Simulation summary

DFT-LDA gives a (100)-oriented surface of InV₂ (I4/mmm, no. 139) (d_slab = 4.7 Å) a N(E) within ~0.2 eV of E_F of 0.946 states/eV per atom.
r²SCAN+SOC gives a (101̄0)-oriented surface of Ga₂Ir (P6̄2m, no. 189) (d_slab = 18.4 Å) a N(E) within ~0.2 eV of E_F of 0.332 states/eV per atom.